(Ca, Ge)-codoped w-AlN with Ca on 4.17% and Ge on 4.17% of cation sites, 0 GPa, one Al44Ca2Ge2N48 quasirandom supercell, spatially uniform +P to −P switching through P6_3/mmc by r2SCAN+rVV10 (remark: this method missed its lab check; real films switch at far lower fields) → intrinsic coercive field from the maximum slope of the switching path, forward 32.6 MV/cm, backward intrinsic coercive field (maximum-slope estimate from the switching path) 32.9 MV/cm
polar orthorhombic (Pca21) Hf0.25Zr0.75O2 with Mg on 3.12% of the cation sites and compensating vacancies on 1.56% of the O sites, fully relaxed, one Zr24Hf7MgO63 SQS, uniform shift-across (SA) switching path through Pbcm, O passing through the cation planes by DFT (r2SCAN) (remark: the same calculation in r2SCAN+rVV10 missed its lab check; real films switch at far lower fields) → intrinsic coercive field from the maximum slope of the switching path, forward 15.1 MV/cm, backward intrinsic coercive field (maximum-slope estimate from the switching path) 15.2 MV/cm
polar orthorhombic Hf0.5Zr0.5O2 (space group Pca2_1) with 6.25% of the cations replaced by Y and 3.12% by W, zero pressure, single Zr15Hf14Y2WO64 SQS realization, uniform (no nucleation or domain walls) switching through the tetragonal phase by DFT (LDA) (remark: the same calculation in r2SCAN+rVV10 missed its lab check; real films switch at far lower fields) → intrinsic coercive field from the maximum slope of the switching path, forward 13.3 MV/cm, backward intrinsic coercive field (maximum-slope estimate from the switching path) 12.5 MV/cm
polar orthorhombic (Pca21) HfO2 with Y on 6.25% of the cation sites and compensating vacancies on 1.56% of the O sites, biaxially strained (0%) (111) film, single Hf30Y2O63 SQS, coherent polarization reversal by exchange of the polar and nonpolar spacer layers by DFT (LDA) (remark: the same calculation in r2SCAN+rVV10 missed its lab check; real films switch at far lower fields) → intrinsic coercive field from the maximum slope of the switching path, forward 13.7 MV/cm, backward intrinsic coercive field (maximum-slope estimate from the switching path) 10.9 MV/cm
polar orthorhombic (Pca21) HfO2 with Sc on 6.25% of the cation sites and compensating vacancies on 1.56% of the O sites, (111) film at -2% biaxial strain, one quasi-random Hf30Sc2O63 cell, uniform polarization reversal through the tetragonal structure by r2SCAN+rVV10 (remark: this method missed its lab check; the tetragonal structure is no minimum here, so the path may pass by others; real films switch at far lower fields) → intrinsic coercive field from the maximum slope of the switching path, forward 14.3 MV/cm, backward intrinsic coercive field (maximum-slope estimate from the switching path) 12.4 MV/cm
wurtzite-structure ZnS with 8.33% of its cation sites occupied by Ca, 0 GPa, one Zn44Ca4S48 quasirandom supercell, spatially uniform +P to −P switching through P6_3/mmc by DFT (r2SCAN) (remark: the same calculation in r2SCAN+rVV10 missed its lab check; real films switch at far lower fields) → intrinsic coercive field from the maximum slope of the switching path, forward 27.9 MV/cm, backward intrinsic coercive field (maximum-slope estimate from the switching path) 28.0 MV/cm
polar orthorhombic Hf0.5Zr0.5O2 (space group Pca2_1) with 9.38% of the cations replaced by Y and 9.38% by V, zero pressure, single Hf13Zr13Y3V3O64 SQS realization, uniform (no nucleation or domain walls) switching through the tetragonal phase by DFT (LDA) (remark: the same calculation in r2SCAN+rVV10 missed its lab check; the polar phase is strongly distorted; real films switch at far lower fields) → intrinsic coercive field from the maximum slope of the switching path, forward 12.5 MV/cm, backward intrinsic coercive field (maximum-slope estimate from the switching path) 10.5 MV/cm
polar orthorhombic HfO2 (space group Pca2_1) with 3.12% of the cations replaced by Ca and 3.12% by Mo, fully relaxed, one Hf30CaMoO64 SQS, uniform shift-across (SA) switching path through Pbcm, O passing through the cation planes by DFT (LDA) (remark: the same calculation in r2SCAN+rVV10 missed its lab check; real films switch at far lower fields) → intrinsic coercive field from the maximum slope of the switching path, forward 19.6 MV/cm, backward intrinsic coercive field (maximum-slope estimate from the switching path) 21.4 MV/cm
polar orthorhombic (Pca21) Hf0.5Zr0.5O2 with Er on 6.25% of the cation sites and compensating vacancies on 1.56% of the O sites, (001) film with εxx = εyy = +2% in the film plane, one Hf15Zr15Er2O63 SQS supercell, homogeneous reversal via space group Pbcm, O atoms traversing the cation planes by DFT-PBEsol (remark: the same calculation in r2SCAN+rVV10 missed its lab check; real films switch at far lower fields) → intrinsic coercive field from the maximum slope of the switching path, forward 16.7 MV/cm, backward intrinsic coercive field (maximum-slope estimate from the switching path) 15.8 MV/cm
polar orthorhombic (Pca21) ZrO2 with Be on 3.12% of the cation sites and compensating vacancies on 1.56% of the O sites, (001) film with εxx = εyy = +2% in the film plane, one Zr31BeO63 SQS supercell, homogeneous reversal via space group Pbcm, O atoms traversing the cation planes by DFT-PBEsol (remark: the same calculation in r2SCAN+rVV10 missed its lab check; real films switch at far lower fields) → intrinsic coercive field from the maximum slope of the switching path, forward 21.2 MV/cm, backward intrinsic coercive field (maximum-slope estimate from the switching path) 12.6 MV/cm
polar orthorhombic Hf0.5Zr0.5O2 (space group Pca2_1) with 12.5% of the cations replaced by Sc and 6.25% by W, all stresses relaxed to zero, one SQS model Hf13Zr13Sc4W2O64, homogeneous (not domain-wall) switching with polar and spacer layers swapped by r2SCAN+rVV10 (remark: this method missed its lab check; another path to the same state is lower; real films switch at far lower fields) → intrinsic coercive field from the maximum slope of the switching path, forward 10.3 MV/cm, backward intrinsic coercive field (maximum-slope estimate from the switching path) 12.5 MV/cm
polar orthorhombic (Pca21) HfO2 with Nd on 6.25% of the cation sites and compensating vacancies on 1.56% of the O sites, Hf30Nd2O63 SQS (one configuration), (111) film strained biaxially by -2%, collective polarization reversal, o-t-o path by DFT-PBEsol (remark: the same calculation in r2SCAN+rVV10 missed its lab check; real films switch at far lower fields) → intrinsic coercive field from the maximum slope of the switching path, forward 8.9 MV/cm, backward intrinsic coercive field (maximum-slope estimate from the switching path) 8.2 MV/cm